Computed values

Compound & Symmetry & Method & Result \\
\hline
wurtzite MnO & - & r²SCAN+U & conduction-band density-of-states effective mass 0.35 m0; electron effective density of states (Nc) at 300 K 5.3e+18 cm⁻³; energy distance to the next-lowest conduction band with the same spin orientation 2.97 eV; effective hole mass 2.5 m0; m_dh* 7.3 m0; VB effective density of states at 300 K 5e+20 cm⁻³ \\
YLi2NaCl6 & R3 & r²SCAN & m_h* (ab plane) 9.7 m0; effective mass of holes in the c direction 4.3 m0 \\